## gas-phase dissociation GeH₃(hmds) → GeH₃ + hmds, hmds: bis(trimethylsilyl)amido
ωB97M-V//ωB97X-D3(BJ) results
remark: not checked against measurements
0 K bond dissociation energy: 3.78 eV

## the gas-phase dissociation PMe2(NEtMe) → PMe2 + NEtMe
B2GP-PLYP-D3(BJ)//ωB97X-D3(BJ) results
remark: not checked against measurements
0 K bond dissociation energy: 2.89 eV

## the gas-phase dissociation Te(NH2)(OtBu) → Te(OtBu) + NH2
B2GP-PLYP-D3(BJ)//ωB97X-D3(BJ) results
remark: not checked against measurements
0 K bond dissociation energy: 2.35 eV

## gas-phase dissociation SbMe2(NHtBu) → SbMe2 + NHtBu
r2SCAN-D4//ωB97X-D3(BJ) results
remark: not checked against measurements
0 K bond dissociation energy: 2.32 eV